{"compound": "barium orthothiosilicate (Ba2SiS4)", "space_group": "Pnma", "system": "p-type transport", "method": "r²SCAN+SOC", "600 K Seebeck coefficient when doped to 1e+18 carriers per cubic centimeter [μV/K]": 743, "600 K Seebeck coefficient when doped to 1e+19 carriers per cubic centimeter [μV/K]": 545, "600 K Seebeck coefficient when doped to 1e+20 carriers per cubic centimeter [μV/K]": 347, "600 K Seebeck coefficient when doped to 1e+21 carriers per cubic centimeter [μV/K]": 151}
{"compound": "Mg3BiN", "space_group": "Pm-3m", "system": "electrons", "method": "HSE06+SOC", "600 K Seebeck coefficient when doped to 1e+18 carriers per cubic centimeter [μV/K]": -485, "600 K Seebeck coefficient when doped to 1e+19 carriers per cubic centimeter [μV/K]": -291, "600 K Seebeck coefficient when doped to 1e+20 carriers per cubic centimeter [μV/K]": -124}
{"compound": "rubidium beryllium borate fluoride (RbBe2(BO3)F2)", "space_group": "R32", "system": "p-type transport", "method": "r²SCAN+SOC", "600 K Seebeck coefficient when doped to 1e+18 carriers per cubic centimeter [μV/K]": 790, "600 K Seebeck coefficient when doped to 1e+19 carriers per cubic centimeter [μV/K]": 592, "600 K Seebeck coefficient when doped to 1e+20 carriers per cubic centimeter [μV/K]": 394, "600 K Seebeck coefficient when doped to 1e+21 carriers per cubic centimeter [μV/K]": 198}
{"compound": "O11Sn4Sr4", "space_group": "P1", "system": "electrons in the conduction band", "method": "HSE06+SOC", "600 K Seebeck coefficient when doped to 1e+18 carriers per cubic centimeter [μV/K]": -649, "600 K Seebeck coefficient when doped to 1e+19 carriers per cubic centimeter [μV/K]": -451, "600 K Seebeck coefficient when doped to 1e+20 carriers per cubic centimeter [μV/K]": -263, "600 K Seebeck coefficient when doped to 1e+21 carriers per cubic centimeter [μV/K]": -108}